{"formula": "BaMnGa2Ge", "sg": "P4/mmm", "xc": "r²SCAN", "largest spin moment within a sphere [μB]": 2.50}
{"formula": "C2H3KN8O2", "sg": "P-1", "xc": "r2SCAN+rVV10 shifted to the HSE06 gap", "onset of direct absorption at 1 per μm [eV]": 3.69, "theoretical onset above band gap [eV]": 0.00, "onset of direct absorption at 10 per μm [eV]": 3.75, "direct absorption at 589 nm [per μm]": 0.00, "efficiency of an ideal solar cell 0.5 μm thick by direct absorption [%]": 0.6}
{"formula": "In3Rh2Zr3", "sg": "P-62m, hexagonal", "xc": "r²SCAN", "electrons per atom (filled shells, Zr 4d)": 3.0, "band centre from the Fermi level (filled shells, Zr 4d) [eV]": -2.37, "electrons per atom (filled shells, Rh 4d)": 8.3, "band centre from the Fermi level (filled shells, Rh 4d) [eV]": -2.97, "electrons per atom (filled shells, In 5s)": 1.1, "band centre from the Fermi level (filled shells, In 5s) [eV]": -6.08}
{"formula": "AuNa2CsO2", "sg": "Pnnm, orthorhombic", "xc": "r²SCAN", "distance to the next valence band [eV]": 0.00}
{"formula": "PuPb2SrO6", "sg": "C2/m, monoclinic", "xc": "r²SCAN", "magnetisation [T]": 0.14}
{"formula": "NbVMo4", "sg": "P4/mmm", "xc": "r²SCAN", "formation energy [eV per atom]": -0.11}
{"formula": "LaYPd5Si2", "sg": "P4/mmm", "xc": "r²SCAN", "interband ε2 (0.5 eV)": 39, "interband ε2 (0.75 eV)": 48, "interband ε2 (1 eV)": 30, "interband ε2 (1.25 eV)": 25, "interband ε2 (1.5 eV)": 29, "interband ε2 (2 eV)": 28}
{"formula": "CrMnRhZn", "sg": "F-43m", "xc": "r²SCAN", "nearest neighbours (Cr–Mn) [Å]": 2.62, "nearest neighbours (Cr–Zn) [Å]": 2.62, "nearest neighbours (Mn–Rh) [Å]": 2.62}
{"formula": "Y2PmK3Te6", "sg": "C2/m, monoclinic", "xc": "r2SCAN+rVV10 shifted to the HSE06 gap", "refractive index at 589 nm (perpendicular to the ab plane)": 2.57, "refractive index at 589 nm (along b)": 2.87, "refractive index at 589 nm (along a)": 2.87}
{"formula": "hexagonal potassium bismuthide", "sg": "P6_3/mmc, hexagonal", "xc": "r2SCAN+rVV10", "shear modulus [GPa]": 7.1, "Young's modulus [GPa]": 17.8, "Poisson ratio": 0.26, "density [g/cm³]": 3.07, "hydrostatic bulk modulus [GPa]": 12.5, "universal anisotropy index": 0.70, "observed": "density = 2.98 g/cm³ (hexagonal, calculated (X-ray) density)"}
{"formula": "cesium zinc phosphate (CsZnPO4)", "sg": "Pna2_1, orthorhombic", "xc": "r²SCAN", "electron mass (along b) [m_e]": 0.44, "electron mass (along c) [m_e]": 0.46, "electron mass (along a) [m_e]": 0.51}
{"formula": "GaPOSe3", "sg": "P1, triclinic", "xc": "r²SCAN", "field gradient Vzz (O) [×10²¹ V/m²]": 11.3, "field gradient's asymmetry (O)": 0.26, "quadrupole coupling size (O) [MHz]": 7.02, "highest NQR line (O) [MHz]": 2.08}